{"compound": "Al", "space_group": "Fm-3m, #225", "system": "cleavage through a sheet of V on Al sites in the (111) plane, 3.63 V atoms/nm² (1 per 4 primitive in-plane cells), charge-neutral supercell, cleavage plane between atomic layers 2.30 Å apart, V in the crystal prior to cleavage", "method": "r2SCAN", "Bader charge on V [e]": 0.34, "shortest V-Al interatomic distance [Å]": 2.782, "local magnetic moment on V [μ_B]": 1.54, "out-of-plane expansion at the sheet [Å]": -0.06}
{"compound": "V adatom on a free-standing 1T-HfSe2 monolayer with a nearest-neighbour Se divacancy across the layer, one vacancy in the top and one in the bottom face", "system": "where the adatom comes to rest", "method": "r2SCAN+rVV10", "Bader charge on the V atom [e]": 0.30, "nearest-neighbour V–Se distance [Å]": 2.56, "nearest-neighbour V–Hf distance [Å]": 2.83}
{"compound": "SiC", "space_group": "F-43m, #216", "system": "V on Si's site at the coherent twin boundary on (111), ortho-twin, in the +1 charge state", "method": "r2SCAN", "net atomic charge of V from Bader analysis, site nearest the fault plane [e]": 1.70, "d_min(V–X) at the site nearest the fault plane, X = any neighboring atom [Å]": 1.906, "Q_Bader(V), far from the fault [e]": 1.70, "shortest interatomic distance to V at a site far from the fault [Å]": 1.92}
{"compound": "one V atom on unsupported monolayer h-BN with one missing N atom", "system": "landing site for approach from below", "method": "r2SCAN+rVV10", "Bader charge on the V atom [e]": 0.60, "μ_V (Hirshfeld) [μ_B]": 3.17, "net spin magnetization [μ_B]": 4, "nearest-neighbour V–B distance [Å]": 2.10}